Hf3O8Ti (space group Amm2) by DFT-PBEsol → lattice parameter a 3.512 Å, lattice parameter b 7.019 Å, unit-cell parameter c 10.27 Å, calculated density 9.336 g/cm³, average nearest-neighbour interatomic distance 1.998 Å